Task: estimate the GGA-PBEsol result for In2ZnCoLi4 in #160 (under biaxial strain of +0.8% in the (10-10) plane).
Answer: density of states N(E) averaged over approximately E_F ± 0.2 eV 0.459 states/eV per atom, ΔE vs. the undeformed cell 0.719 meV atom⁻¹ and average in-plane stress (tensile positive) 0.880 GPa

Task: estimate the GGA-PBE result for Ba2NdIn in Fm-3m (on the lattice of Sr2NdIn).
Answer: density of states N(E) averaged over approximately E_F ± 0.2 eV 2.349 states/eV per atom, mean Fermi velocity ⟨v_F⟩ 1.260 10⁵ m/s, spin polarisation in the vicinity of the Fermi level 60.06 % and largest atomic spin magnetic moment 3.412 Bohr magnetons

Q: What does LAK give for Ta3NbC3Si in Immm?
A: The density of states N(E) averaged over approximately E_F ± 0.2 eV is 0.399 states/eV per atom.

Task: estimate the PW91 result for Al5Co2Ru3 in #10 (uniaxial strain ∥ [100]: +1.5%, transverse dimensions constant).
Answer: density of states N(E) averaged over approximately E_F ± 0.2 eV 0.629 states/eV per atom

Q: What does r²SCAN give for SnIn2Ag3 in #123 (+0.75% uniaxial deformation along [100])?
A: The density of states N(E) averaged over approximately E_F ± 0.2 eV is 0.352 states/eV per atom, the ΔE vs. the undeformed cell is 0.000 meV atom⁻¹ and the σ_uniaxial (tensile > 0) is 0.251 GPa.

Q: What does GGA-PBE give for In2CuAu6Pd in #156 (remark: doubtful)?
A: The density of states N(E) averaged over approximately E_F ± 0.2 eV is 0.351 states/eV per atom.

Q: What does r²SCAN give for VNb4N5 in #12 (remark: not the ground state)?
A: The density of states N(E) averaged over approximately E_F ± 0.2 eV is 0.461 states/eV per atom, the spin polarisation in the vicinity of the Fermi level is 20.74 % and the largest atomic spin magnetic moment is 1.500 Bohr magnetons.

Q: What does PBE+SOC give for CuZr in #129 (at the lattice parameters of ZrAg)?
A: The density of states N(E) averaged over approximately E_F ± 0.2 eV is 0.662 states/eV per atom and the mean Fermi velocity ⟨v_F⟩ is 4.176 10⁵ m/s.

Q: What does optB88-vdW give for Ir2PtNiAl4 in Pm?
A: The density of states N(E) averaged over approximately E_F ± 0.2 eV is 0.441 states/eV per atom.

Task: estimate the GGA-PBE result for SnAlCr4C2 in #187 (under biaxial strain of +1.2% in the (0001) plane).
Answer: density of states N(E) averaged over approximately E_F ± 0.2 eV 0.767 states/eV per atom, spin polarisation in the vicinity of the Fermi level 16.77 % and largest atomic spin magnetic moment 1.138 Bohr magnetons

Task: estimate the r²SCAN result for PbAl2BaO6 in #123 (at 1.5 gigapascals).
Answer: density of states N(E) averaged over approximately E_F ± 0.2 eV 0.446 states/eV per atom

Task: estimate the DFT-LDA result for face-centered cubic niobium.
Answer: density of states N(E) averaged over approximately E_F ± 0.2 eV 1.553 states/eV per atom

Q: What does PW91 give for Ni2IrFe in #25?
A: The density of states N(E) averaged over approximately E_F ± 0.2 eV is 1.267 states/eV per atom, the spin polarisation in the vicinity of the Fermi level is -5.87 % and the largest atomic spin magnetic moment is 2.780 Bohr magnetons.

Q: What does GGA-PBEsol give for AlZnRe2Mo2 in #8 ((100) biaxial strain, ε_∥ = +3.6%, ε_⊥ = 0)?
A: The density of states N(E) averaged over approximately E_F ± 0.2 eV is 0.581 states/eV per atom, the ΔE vs. the undeformed cell is 57.41 meV atom⁻¹ and the average in-plane stress (tensile positive) is 16.28 GPa.

Q: What does GGA-PBEsol give for ZrZnH6 in #166 (at 5 gigapascals) (remark: doubtful)?
A: The density of states N(E) averaged over approximately E_F ± 0.2 eV is 0.079 states/eV per atom.

Task: estimate the PW91 result for CsCl-type HgLi.
Answer: density of states N(E) averaged over approximately E_F ± 0.2 eV 0.286 states/eV per atom and mean Fermi velocity ⟨v_F⟩ 12.13 10⁵ m/s

Task: estimate the r²SCAN result for Al4NiRu2Ir in #25.
Answer: density of states N(E) averaged over approximately E_F ± 0.2 eV 0.195 states/eV per atom

Q: What does r²SCAN give for MgTiCo6C2 in P4/mmm (-1% uniaxial strain along [100]) (remark: doubtful: the average over energy may be far from the value at the Fermi level itself, and can even change the other way)?
A: The density of states N(E) averaged over approximately E_F ± 0.2 eV is 0.436 states/eV per atom.

Task: estimate the PW91+SOC result for BiTi3 in #194 (under biaxial strain of +2% in the (0001) plane).
Answer: density of states N(E) averaged over approximately E_F ± 0.2 eV 1.611 states/eV per atom

Q: What does rev-vdW-DF2 give for ReSnSe4 in #187 (under +1.2% shear between [11-20] and [1-100])?
A: The density of states N(E) averaged over approximately E_F ± 0.2 eV is 0.569 states/eV per atom, the ΔE vs. the undeformed cell is 0.169 meV atom⁻¹ and the shear component of the stress tensor is 0.221 GPa.

Task: estimate the GGA-PBEsol result for NbZrO4 in #123 (under +1.12% shear between [110] and [001]).
Answer: density of states N(E) averaged over approximately E_F ± 0.2 eV 0.717 states/eV per atom, ΔE vs. the undeformed cell 0.252 meV atom⁻¹ and shear component of the stress tensor 0.706 GPa

Task: estimate the GGA-PBE result for CoNi2Si6 in I4/mmm (at 6 GPa).
Answer: density of states N(E) averaged over approximately E_F ± 0.2 eV 0.135 states/eV per atom

Task: estimate the vdW-DF2 result for alpha-tin in #227.
Answer: density of states N(E) averaged over approximately E_F ± 0.2 eV 0.175 states/eV per atom and mean Fermi velocity ⟨v_F⟩ 6.451 10⁵ m/s

Task: estimate the PW91 result for VTiO4 in #119 ((001) biaxial strain, ε_∥ = +3.6%, ε_⊥ = 0).
Answer: density of states N(E) averaged over approximately E_F ± 0.2 eV 0.589 states/eV per atom, spin polarisation in the vicinity of the Fermi level 99.54 % and largest atomic spin magnetic moment 1.029 Bohr magnetons

Task: estimate the GGA-PBE result for ordered Si0.5Ge0.5 in #194.
Answer: density of states N(E) averaged over approximately E_F ± 0.2 eV 0.368 states/eV per atom, mean Fermi velocity ⟨v_F⟩ 11.32 10⁵ m/s and ΔE relative to Cm 327.3 meV atom⁻¹

Q: What does GGA-PBE give for tantalum nitride (TaN) in #187 (at the lattice parameters of WN)?
A: The density of states N(E) averaged over approximately E_F ± 0.2 eV is 0.031 states/eV per atom, the VRH shear modulus G is 280.3 GPa, the modulus of elasticity (Hill average) is 689.0 GPa, the elastic modulus C11 is 782.1 GPa, the elastic modulus C12 is 272.3 GPa and the elastic modulus C13 is 201.1 GPa.
Experiment gives unstrained TaN (hexagonal) a Young's modulus of 590 GPa.

Q: What does GGA-PBEsol give for La2Au3Sb in Pmm2 (+0.5% biaxial strain in the (001) plane)?
A: The density of states N(E) averaged over approximately E_F ± 0.2 eV is 0.540 states/eV per atom.

Task: estimate the GGA-PBE result for Cu3AgCo4 in #139 (+2.4% uniaxial deformation along [001]).
Answer: density of states N(E) averaged over approximately E_F ± 0.2 eV 0.969 states/eV per atom, spin polarisation in the vicinity of the Fermi level -69.98 %, largest atomic spin magnetic moment 1.817 Bohr magnetons and ΔE vs. the undeformed cell 2.137 meV atom⁻¹

Task: estimate the r2SCAN+D3(BJ) result for SnZrTe4 in #164.
Answer: density of states N(E) averaged over approximately E_F ± 0.2 eV 0.249 states/eV per atom

Q: What does r2SCAN+D3(BJ) give for SnTiSe4 in #10 (under biaxial strain of -1% in the (100) plane)?
A: The density of states N(E) averaged over approximately E_F ± 0.2 eV is 0.230 states/eV per atom, the ΔE vs. the undeformed cell is 1.735 meV atom⁻¹ and the average in-plane stress (tensile positive) is -1.076 GPa.

Q: What does GGA-PBEsol give for Nb2CIn MAX phase in P63/mmc?
A: The density of states N(E) averaged over approximately E_F ± 0.2 eV is 0.436 states/eV per atom.

Task: estimate the GGA-PBEsol result for SnGaAg in #107 (under biaxial strain of -1% in the (001) plane).
Answer: density of states N(E) averaged over approximately E_F ± 0.2 eV 0.411 states/eV per atom and average in-plane stress (tensile positive) -0.939 GPa